Calculations on an isolated Au adatom on clean m-ZrO2(-111) with r²SCAN+rVV10 yield a distance to the nearest O atom (at its lowest site) of 2.18 Å, a height above the clean surface's outermost atom (at its lowest site) of 1.08 Å, a Bader charge (at its lowest site) of -0.11 e and a magnitude of its Hirshfeld spin moment (at its lowest site) of 0.66 μB. Calculations on an isolated Y adatom on the bare MgO(100) surface with r²SCAN+rVV10 yield a distance to the nearest O atom (at its lowest site) of 2.11 Å, a height above the clean surface's outermost atom (at its lowest site) of 2.40 Å, a Bader charge (at its lowest site) of 0.13 e and a magnitude of its Hirshfeld spin moment (at its lowest site) of 0.73 μB.